Calculated properties

Ba2NbMoN5 in Cmc21 by r2SCAN meta-GGA → electric field gradient (EFG) V_zz at niobium nuclei 8.22 ×10²¹ V/m², quadrupole asymmetry parameter for niobium 0.77, absolute value of the nuclear quadrupole coupling constant of niobium 63.6 MHz, position of the highest-frequency peak in the niobium NQR spectrum 10.1 MHz, electric field gradient (EFG) V_zz at molybdenum nuclei -9.00 ×10²¹ V/m², quadrupole asymmetry parameter for molybdenum 0.52
Cu2LuTmO2Se2 in P4mm by r2SCAN meta-GGA → electron occupation of the 5d subshell per thulium atom 1.3, occupied Tm 5d band centre relative to the VBM -4.67 eV, electron occupation of the 5d subshell per lutetium atom 1.3, occupied Lu 5d band centre relative to the VBM -4.62 eV, electron occupation of the 4f subshell per lutetium atom 14, occupied Lu 4f band centre relative to the VBM -4.47 eV
radium lead selenide Ra2PbSe3 in Immm by r²SCAN shifted to the HSE06 gap with spin–orbit coupling → RI at 589 nm (along a) 3.11, refractive index n along [010] at λ = 589 nm 3.98, refractive index n_c at 589 nm 2.93
AgTe2Se3 in Immm by r²SCAN+rVV10 → mean Bader atomic volume of silver 18.1 Å3, mean Bader atomic volume of tellurium 28.7 Å3, mean Bader atomic volume of selenium 24.5 Å3